Simulation summary

* orthorhombic MgB₁₂C₂ (space group Imma, #74): r2SCAN shifted to the HSE06 gap refractive index na at 589 nm 2.81, refractive index nb at 589 nm 2.79, nc(589 nm) 2.87
* olivine-type Mn₂SiSe₄: r2SCAN shifted to the HSE06 gap refractive index na at 589 nm 2.78, refractive index nb at 589 nm 2.77, nc(589 nm) 2.90
* Na2PbHfTe4 (space group P2/m): r2SCAN shifted to the HSE06 gap with spin–orbit coupling principal refractive index at 589 nm (axis nearly normal to the ab plane) 3.30, refractive index nb at 589 nm 3.90, 589 nm refractive index along an indicatrix axis inclined at 5° to a 5.54
* tetragonal Ra(OH)Cl·2H₂O (space group P4/nmm, #129): r2SCAN+rVV10 shifted to the HSE06 gap n(E ⊥ c) at 589 nm 1.67, nc(589 nm) 1.65
* C14H22N2Sn (space group Cmcm): r2SCAN+rVV10 shifted to the HSE06 gap refractive index na at 589 nm 1.72, refractive index nb at 589 nm 2.16, nc(589 nm) 1.88
* monoclinic Ba₂SnSbAs (space group P2₁/m, #11): r2SCAN+rVV10 shifted to the HSE06 gap 589 nm refractive index along an indicatrix axis inclined at 47° to a 3.63, refractive index nb at 589 nm 3.90, refractive index at 589 nm at 30° to the c axis 4.00
* Na2LiPuI6 (space group R3): r2SCAN+rVV10 shifted to the HSE06 gap n(E ⊥ c) at 589 nm 1.93, nc(589 nm) 1.95
* MgAl2(PO4)2(OH)2·8H2O (space group P-1): r2SCAN shifted to the HSE06 gap refractive index at 589 nm at 28° to the c axis 1.53, 589 nm refractive index along an indicatrix axis inclined at 57° to a 1.53, 589 nm refractive index along an indicatrix axis inclined at 34° to a 1.55
* trigonal Cs₃Na₂UCl₉ (space group P3̄m1, #164): r2SCAN+U shifted to the HSE06 gap n(E ⊥ c) at 589 nm 1.66, nc(589 nm) 1.67
* trigonal CeFeI₆ (space group P3̄1m, #162): r2SCAN+U+rVV10 shifted to the HSE06 gap n(E ⊥ c) at 589 nm 2.67, nc(589 nm) 3.15
* CsNa2LiCl4 (space group Cmcm): r2SCAN+rVV10 shifted to the HSE06 gap refractive index na at 589 nm 1.63, refractive index nb at 589 nm 1.63, nc(589 nm) 1.62
* Rb3Tm2ScTe6 (space group C2/m): r2SCAN+rVV10 shifted to the HSE06 gap n(589 nm, E ⊥ ab) 2.57, refractive index nb at 589 nm 2.87, refractive index na at 589 nm 2.87